Task: estimate the transition-state theory on ωB97M-V//r²SCAN+rVV10 result for Mo(CO)6 adsorbed on a full inhibitor layer of butyltrihydroxysilane (bound by Si(nBu)(OH)3 + OH* → SiC4H11O3* + H2O; 3.6 per nm²), less one molecule per cell, on OH-terminated amorphous Al2O3 (7.2 OH nm⁻²) (slab cell with a surface area of 1.11 nm²) (remark: not checked against measurements; one patch of a glass that a learned potential made; the reference layer relaxed to a lower form; the slab has a lower form; with estimated vibrations).
Answer: Arrhenius activation energy Ea,des for desorption of the intact molecule, T = 250 °C 0.69 eV, log10(k_des/s⁻¹) for molecular desorption at 150 °C 8.1, log10(k_des/s⁻¹) for molecular desorption at 250 °C 9.7 and log10(k_des/s⁻¹) for molecular desorption at 350 °C 10.8

Task: estimate the r²SCAN+rVV10 result for the previously adsorbate-free (110) face of GaAs loaded with 6.7 HF per square nanometer (A = 1.35 nm² per surface cell) (remark: from a provisional projection).
Answer: mean H-As ICOHP for added H bonded to 1 As -6.21 eV and ICOBI-derived mean bond order of H–As bonds formed by added H having 1 As in the first coordination shell 0.93

Task: estimate the PBE0-D3(BJ) result for gaseous IrCl(CO)3.
Answer: shortest Ir-C distance from centre to ligand 1.850 Å, d_max(Ir-C), central Ir to ligand C 1.928 Å, iridium-chlorine bond length (central atom to ligand atom) 2.315 Å, IAO atomic charge at the Ir center 0.42 e and Q_Bader(Ir), central atom 0.68 e

Q: What does r²SCAN give for wurtzite GaN with 25% Nd on the cation sublattice (fully relaxed, single Ga36Nd12N48 SQS) (remark: not checked against measurements)?
A: The √(C33^D/ρ) is 6.41 km s⁻¹.

Q: What does ωB97M-V//ωB97X-D3(BJ) give for gaseous IrMeF2 (name: difluoro(methyl)iridium)?
A: The Ir 5d weight in the excess-electron MO of the relaxed anion is 80 %, the F 2p weight in the excess-electron MO of the relaxed anion is 13 % and the RMS orbital radius of the additional electron in the relaxed negative ion is 1.3 Å.

Q: What does HSE06//r²SCAN+rVV10 give for the removal of one surface atom as SiCl2(g) on Si(100)-(2×1), with one H on each dimer atom, after replacing 5.1 H per nm² by Cl (1.18 nm² cell) (remark: not checked against measurements; an upper bound)?
A: The ΔE_removal at the most favorable site found, with any ligands drawn from the surface is 5.24 eV.

Q: What does LDA give for Al-doped polar orthorhombic ZrO2 (Pca2₁) with Al on 6.25% of cation sites and charge-compensating vacancies on 1.56% of O sites ((001) film, εxx = εyy = -2%, single SQS cell (Zr30Al2O63), lowest unconstrained switching pathway found, 32 f.u. switched) (remark: not checked against measurements)?
A: The ΔEsw (switching barrier) is 35.5 meV per formula unit.

Q: What does r²SCAN+rVV10 give for the reaction SiH2(g) → SiH2* (addition to dangling bonds; one Si atom bonds to the bare site) at a bare Si atom on 4H-SiC(11-20) that is otherwise covered with H (H* on an C next to the site, 1.07 nm² cell) (remark: a structure isn't fully relaxed)?
A: The ZPE correction to the reaction energy, separated reactants → product is 0.12 eV.

Q: What does ωB97M-V//ωB97X-D3(BJ) give for gaseous RuCpCl(CO)2 (name: dicarbonylchloro(cyclopentadienyl)ruthenium) (remark: not checked against measurements)?
A: The vertical ionisation energy (VIE) is 8.27 eV, the IP_ad is 7.93 eV, the electron affinity at the fixed neutral geometry is 0.13 eV, the adiabatic EA is 1.08 eV and the first VDE of the corresponding monoanion is 1.86 eV.

Q: What does ωB97M-V//ωB97X-D3(BJ) give for the gas-phase dissociative electron attachment e⁻ + B(tBu)Cl2 → BCl2 + tBu⁻ (remark: not checked against measurements)?
A: The 0 K thermochemical threshold energy is 4.33 eV.

Task: estimate the binary-encounter-Bethe (BEB) theory on Hartree-Fock orbitals with an ωB97M-V threshold result for gaseous Mg(OH) (name: hydroxomagnesium) (remark: not checked against measurements).
Answer: total EI cross section (50 eV) 5.01 Å², total EI cross section (70 eV) 5.00 Å², total EI cross section (100 eV) 4.69 Å², total EI cross section (200 eV) 3.60 Å², total EI cross section (500 eV) 2.08 Å² and total EI cross section (1000 eV) 1.26 Å²

Task: estimate the transition-state theory on PBE0-D3(BJ) result for the gas-phase reaction TiCl3(NEtMe) → TiHCl3 + MeN=CHMe (remark: not checked against measurements; the saddle lies below the separated products).
Answer: decadic logarithm of k∞ in s⁻¹ at a temperature of 200 °C -10.1, decadic logarithm of k∞ in s⁻¹ at a temperature of 300 °C -6.0 and decadic logarithm of k∞ in s⁻¹ at a temperature of 400 °C -3.1

Task: estimate the r²SCAN+rVV10//rev-vdW-DF2 result for rhombohedral TiCl2 (titanium dichloride) [R3m, No. 160] (remark: not checked against measurements).
Answer: harmonic formation free energy at 200 °C relative to solid Ti and gaseous Cl2 at 1 bar -1.565 eV per atom, harmonic formation free energy at 300 °C relative to solid Ti and gaseous Cl2 at 1 bar -1.505 eV per atom and harmonic formation free energy at 400 °C relative to solid Ti and gaseous Cl2 at 1 bar -1.445 eV per atom

Task: estimate the ωB97M-V//r²SCAN+rVV10 result for the etch step *TiF2 + HF(g) → *TiF2-F + H (on 1 O) (HF splitting its H-F bond; once the site has reacted with 2 HF) on TiO2 termination of the clean tetragonal SrTiO3(001) surface (A = 1.21 nm² per surface cell) (remark: not checked against measurements; a barrierless path may exist; a lower path may exist; the reference surface relaxed to a lower form).
Answer: Ea (relative to an intermediate) 0.30 eV and transition state energy with respect to the separated reactants -0.34 eV

Q: What does rev-vdW-DF2 give for TaCp(CO)4 adsorbed on Si-terminated TaSi2(10-12) (remark: the surface itself rearranges)?
A: The max. C-C bond length (adsorbate) is 1.43 Å and the d_max(C-O) within the adsorbate is 1.38 Å.

Q: What does LAK on r²SCAN geometries give for a Zn atom (bonded to 4 O at 1.93 to 2.14 Å) in amorphous In-Ga-Zn oxide (In:Ga:Zn = 2:2:1) (defect-free, quenched sample 3) (remark: such values missed their lab check; a learned potential made the glass)?
A: The ⁶⁷Zn NMR quadrupolar coupling parameter C_Q is 21.1 MHz.

Q: What does CCSD(T)//ωB97X-D3(BJ) give for the gas-phase dissociative electron attachment e⁻ + HfMeCl2 → HfMeCl + Cl⁻ (remark: not checked against measurements; spin-contaminated)?
A: The 0 K thermochemical threshold energy is 1.68 eV.

Task: estimate the r²SCAN+rVV10 result for a rearranged form of fluorinated monoclinic ZrO2(-111), with F, after replacing 2.3 O per nm² by 2 F each (1.33 nm² cell) (remark: a rebuilt layer, which a real surface needn't reach).
Answer: number of severed backbonds in the slab cell 5

Task: estimate the HSE result for w-ZnO with 50% Mg on the cation sublattice, ordered as complete columns parallel to c (relaxed lattice, Zn24Mg24O48 simulation cell) (remark: this method missed its lab check).
Answer: theoretical VBM–CBM gap (counting any defect levels) 3.7 eV

Q: What does r²SCAN + Boltzmann transport with a constant mean free path give for CuS2 [Pnnm] (r2SCAN structure, axes c < a < b) (remark: this method missed its lab check)?
A: The ordinary Hall effect (OHE) coefficient in a weak a-axis magnetic field at 295 K (negative for electrons) is 1.06 ×10⁻¹⁰ m³/C, the ordinary low-field Hall coefficient RH for B ∥ b at 295 K (negative for electrons) is 1.76 ×10⁻¹⁰ m³/C, the ordinary Hall coefficient R0 in the low-field limit (T = 295 K, H ∥ c, negative for electrons) is 2.24 ×10⁻¹⁰ m³/C and the directionally averaged low-field Hall coefficient R0 at T = 295 K is 1.69 ×10⁻¹⁰ m³/C.

Task: estimate the optB88-vdW//r²SCAN+rVV10 result for the reaction O-H* + Hf(MeCp)2Me(OMe) → O-Hf(MeCp)2Me* + MeOH (Hf(MeCp)2Me(OMe) = methoxo(methyl)bis(methylcyclopentadienyl)hafnium) at a full inhibitor layer of acetylacetone (enol) (bound by Hacac + OH* → C5H7O2* + H2O; 3.3 per nm²) on OH-terminated amorphous HfO2 (6.7 OH nm⁻²) (slab cell with a surface area of 1.19 nm²) (remark: not checked against measurements; a higher saddle may lie on the way; a lower path may exist; a spectator ligand has slipped on or left its metal; a surface atom is drawn up, over an unknown barrier; an unconfirmed saddle; one patch of a glass that a learned potential made).
Answer: ETS relative to the separated reactants 2.10 eV, ΔE‡ (from the adsorbed state) 3.10 eV and ETS(inhibited) − ETS(uninhibited), each at its best site 2.86 eV

Task: estimate the HSE result for Mo_i (intralayer) in free-standing monolayer 2H-MoSe2 (remark: such values missed their lab check).
Answer: (2+/+) defect level above the top of the valence band -0.07 eV, (2+/+) defect level below the bottom of the conduction band 2.04 eV and (+2/+1) transition level referenced to vacuum -5.79 eV

Task: estimate the RPBE-D3//r²SCAN+rVV10 result for AlMe3 adsorbed on GaN(0001), with three Cl for every four top Ga atoms (non-dissociative adsorption, θ = 0.95 nm⁻²) (remark: not checked against measurements; the slab has an unscreened polarization field; at best metastable, as a reacted form is lower in r2SCAN+rVV10; a bond of the surface opens).
Answer: Ead with ½ E(Al2Me6) as the gas-phase reference -0.31 eV

Q: What does r²SCAN give for an added oxygen atom in amorphous W2C (in one cell, at the highest saddle of the easiest endless path, with nearby atoms W 1.97, W 2.02, C 2.15, W 2.19, W 2.37 Å away) (remark: a learned potential made the glass)?
A: The AIM charge of O is -1.16 e, the estimated partial volume per O atom is 7.5 Å³ and the largest displacement of any host atom (here C) is 1.01 Å.